[r2SCAN meta-GGA] MnV2O4 (Fd-3m): crystal density = 4.82 g cm⁻³, signed distance to the hull of all other phases (positive above) = -38 meV atom⁻¹, cohesion energy = 5.89 eV per atom [expt.: density 4.76 g/cm³ (cubic spinel, pycnometry)]